When Rb2CaHgF6 (space group No. 14) is calculated with r2SCAN meta-GGA, the net magnetic moment is 0.00 μB/atom.
When InSn2Sb (space group I-42d) is calculated with r2SCAN+rVV10, the volume is 35.2 Å³/atom.
When KCo2Al9 (space group No. 191) is calculated with GGA-PBEsol, the net magnetic moment is 0.00 μB/atom.
When Fe3Al2 (space group Pmmm) is calculated with r2SCAN meta-GGA, the shear modulus is 62 GPa and the Young's modulus is 154 GPa.
When the (111) face of Sc2InS4 (space group No. 227) is calculated with r2SCAN meta-GGA, the surface energy is 0.45 J/m2.
When the (110) face of RaBiO3 (space group No. 221) is calculated with r2SCAN+rVV10, the surface energy is 0.83 J/m2.
When NaLi10Ca4NbSi4S20 (space group I222) is calculated with r2SCAN+rVV10, the density is 2.37 g/cm³, the energy above competing phases is 30 meV/atom and the cohesive energy is 4.31 eV/atom.
We ran r2SCAN meta-GGA on Na3CrO4 (space group No. 111) and found that its volume is 14.4 Å³/atom.